{"compound": "amorphous In-Ga oxide (In:Ga = 2:1)", "system": "Ga atom (with a share of the trapped electrons; neighbours O at 1.90, 1.90 and 1.91 Å; nearest metal In at 2.76 Å; 1.7 Å from the defect) at an O vacancy holding one H (charge -1; as H on metal; the missing O was bonded to 1 In and 2 Ga; nearest metals Ga at 1.7 Å, Ga at 1.9 Å, In at 1.9 Å, In at 3.2 Å and In at 3.3 Å)", "method": "DFT (r2SCAN)", "remark": "a learned potential made the glass; it may ionize in a larger cell; metals trap two of the electrons, and in HSE06 such forms are almost never as stable as charge +1", "ns(defect) − ns(no defect) within the same atom's sphere": 0.10}
{"compound": "a 5-atom Fe cluster on monolayer WS2", "system": "unreacted with the surface", "method": "rev-vdW-DF2", "remark": "the same calculation in r2SCAN+rVV10 missed its lab check; the flat form isn't level", "heaped or upright form energy, taken relative to the flat-lying form [eV]": -0.98}
{"compound": "amorphous InGaZnO_x (In/Ga/Zn molar ratio 2/1/1)", "system": "O atom (bonded to 2 In and 2 Zn; 2.92 Å from the defect) at an O vacancy with one H 2.6 Å away (charge -1; as H on metal; the missing O was bonded to 1 In, 1 Ga and 2 Zn; the metals nearest to the vacant site are Ga at 1.6 Å, In at 1.7 Å, Zn at 2.2 Å, Zn at 2.3 Å and Zn at 3.6 Å)", "method": "HSE06 on r2SCAN geometries", "remark": "such values missed their lab check; a learned potential made the glass; metals trap two of the electrons, and in HSE06 such forms are almost never as stable as charge +1", "¹⁷O quadrupole coupling constant (C_Q) [MHz]": 2.46}
{"compound": "transfer of one hydrogen atom from Ni(CH2CHCH2)2* to the surface, leaving Ni(CH2CHCH2)(CH2CHCH)*, on Ni/Si-terminated NiSi(111) at an initial coverage of 7.8 Ni* per nm²", "system": "1.16 nm² surface supercell", "method": "r2SCAN+rVV10//rev-vdW-DF2", "remark": "the same calculation in rev-vdW-DF2 missed its lab check on clean surfaces' barriers; the barrier may be far too high, as the path may not begin at the reactant's lowest pose; a lower path, on which other bonds change too, may exist", "TS energy vs. gas-phase reactant [eV]": -3.37}
{"compound": "second intermediate in the cleavage of the Sc–O bond of the Sc2O3 cluster model ScCl2(H2O)-OSc(OH)2(H2O) by HF2⁻ in aqueous solution", "system": "3 further explicit waters, etchant at 1 mol/L, a path on which the metal first binds the new group; at this point: with the bond whole and a new group other than water on the metal", "method": "ωB97M-V/SMD//B3LYP-D4", "Wiberg bond index (WBI) for the Sc-O bond to the departing group": 0.39, "IAO partial charge of the central Sc [e]": 1.20, "partial charge on the leaving oxygen from intrinsic atomic orbital analysis [e]": -0.85}
{"compound": "N vacancy near the interface of Si3N4 on the polar faces of Al0.25Ga0.75N", "system": "amorphous Si3N4 on Al0.25Ga0.75N(0001) (metal polarity), interface 1, 5.5 Å into the Si3N4, Si coordination 3", "method": "hybrid DFT (HSE06)", "remark": "one site in one model; the defect moves or rebonds away from this site; this method missed its lab check", "isotropic Si-29 hyperfine coupling constant of the atom with the largest spin density, charge state 0 [MHz]": -367.6}
{"compound": "HfO2/SiO2 on Si(001)", "system": "O atom (bonded to 2 Si at 1.60 to 1.75 Å with an angle of 160°; 3.3 Å from the defect's centre; 0.1 Å into the Si from the Si/SiO2 interface at the channel's upper face) at interstitial H (charge -1; 0.9 Å into the Si from the Si/SiO2 interface at the channel's upper face) in a stack", "method": "PBEsol ΔSCF on HSE06 geometries", "remark": "atoms' shifts narrowly missed their lab check; one small model of the interface; includes this model's interface dipole", "O 1s core-level shift relative to the mean binding energy inside the defect-free amorphous SiO2 on the channel's upper face [eV]": -2.22, "initial-state effect on the O 1s core-level shift relative to the mean O 1s line of pristine amorphous SiO2 on the channel's upper face [eV]": -1.00, "final-state effect on the O 1s core-level shift relative to the mean O 1s line of pristine amorphous SiO2 on the channel's upper face [eV]": -1.22}
{"compound": "the reaction NbBr5* → NbBr4* + Br* on Si-terminated NbSi2(10-12) precovered with 13.7 Si per nm²", "system": "1.53 nm² cell", "method": "RPBE//rev-vdW-DF2", "remark": "the surface itself rearranges; the layer has a lower arrangement that the search missed; the barrier may be too high, as the path starts above the reactants' lowest state", "activation barrier relative to the adsorbed reactant [eV]": 0.57}
{"compound": "4H-silicon carbide", "system": "vanadium at the C position, lattice site of multiplicity 2 and Wyckoff letter a, bonded to 4 Si, bond lengths averaging 1.89 Å", "method": "hybrid DFT (HSE06)", "remark": "less sure for a partly filled d or f shell; the host's gap may be too narrow; this method missed its lab check", "triple donor level (+3/+2) above Ev [eV]": 0.62, "triple donor level (+3/+2) below Ec [eV]": 2.52, "double donor level (+2/+1) above Ev [eV]": 1.23, "double donor level (+2/+1) below Ec [eV]": 1.90, "donor level (+1/0) above Ev [eV]": 1.81, "donor level (+1/0) below Ec [eV]": 1.33}
{"compound": "pristine Rh(111)", "system": "Cl atom (bonded to W) of intact adsorbed WOCl4, at a coverage of 1.01/nm²", "method": "PBEsol ΔSCF on r2SCAN+rVV10 geometries", "remark": "not checked against measurements; partly dissociated, with a bond stretched by over 18%; at best metastable, as a reacted form is lower; a charge-transfer final state, so the main line may lie higher", "ΔBE(Cl 2p3/2) vs. Cl bonded to W in WOCl4(g) (adsorbate-free surface work function Φ added) [eV]": -2.63}
{"compound": "reaction H3PO4(aq) + Ga(OH)2(OGaCl2(H2O))(H2O)(aq) → P(O)(OH)2(OGaCl2(H2O))(aq) + Ga(OH)3(H2O)(aq)", "system": "in pure water, 1 M undissociated molecules, continuum solvation only", "method": "PBE0-D3(BJ)/SMD//B3LYP-D4", "remark": "checked against only a few measurements", "Gibbs free energy change for the reaction at 25 °C [kJ/mol]": 11.9}
{"compound": "substitutional nitrogen (N_O) near the interface in an amorphous HfO2-on-In3GaZn2O8 stack, both layers amorphous", "system": "0.5 Å into the a-In3GaZn2O8 from interface 1", "method": "TASK", "remark": "one site in one model; shallow levels aren't counted; includes a wider rearrangement of the stack; a more oxidized form may be more stable", "energetically favored charge state with the Fermi level at the top of the valence band of amorphous In3GaZn2O8 [e]": 5, "equilibrium charge state at EF = EC in a-In3GaZn2O8 [e]": -1}
{"compound": "decomposition of adsorbed SiFI3 to adsorbed SiI3 and adsorbed F on the silicon-terminated (10-11) face of hexagonal MoSi2", "method": "harmonic transition-state theory on RPBE//rev-vdW-DF2", "remark": "the surface itself rearranges; an adsorbate has partly split", "common logarithm of the rate constant of the back reaction in s⁻¹ per site, at 300 °C and unit coverages": -0.1}
{"compound": "alpha-quartz silica", "space_group": "P3_221", "system": "Al at the Si position adjacent to Mg at the Si position, minimum-energy configuration at every charge state", "method": "hybrid DFT (HSE06)", "remark": "depends on the cell's size; not checked against measurements", "relaxation volume in charge state -1 with the Fermi level at the valence band maximum [Å^3]": 36.0, "defect relaxation volume in charge state -1 at EF = E_CBM [Å^3]": 19.2, "sensitivity of the defect formation energy to biaxial tensile strain in the (001) plane, charge state -1, electron chemical potential at the VBM [meV/%]": -196, "minimum ∂E_form/∂ε over orientations, uniaxial tension along [100] with lateral relaxation, charge state -1, Fermi level at Ev [meV/%]": -129, "formation energy change per unit tensile strain under [100] uniaxial stress, highest value over orientations, q = -1, EF at the valence band maximum [meV/%]": -34}
{"compound": "free-standing HfO2 slab (parent phase: polar orthorhombic Pca21, orientation: (001), cation layers: 2)", "system": "polarization along c, 1 OH⁻ adsorbed on the positive surface and 1 H⁺ on the negative surface per 26 Å² cell", "method": "HSE06 on r2SCAN+rVV10 geometries", "remark": "not checked against measurements; it may have no barrier to the lower form; only metastable", "specific surface energy (mean of both faces, relative to the crystal and free H2O at 0 K) [J m⁻²]": 1.14, "formation energy relative to monoclinic P21/c bulk and gas-phase H2O at 0 K [meV per cation]": 1007.0}
{"compound": "α-alumina", "space_group": "R-3c", "system": "Na at the Al position, charge +1, spin 3/2, about C3 symmetry, nucleus: O with 4 Al at 1.87 to 2.03 Å, 2.17 Å from the atom with the most spin, mean of 3 alike", "method": "hybrid DFT (HSE06)", "remark": "the ground state is unsure", "p-orbital spin population in the atom's PAW sphere [electrons]": 0.262}